* V4SiTe4S4 (space group F-43m): r2SCAN V root mean square displacement (1D RMSD) at 298 K 0.091 Å, Si root mean square displacement (1D RMSD) at 298 K 0.085 Å, Te root mean square displacement (1D RMSD) at 298 K 0.089 Å, S root mean square displacement (1D RMSD) at 298 K 0.097 Å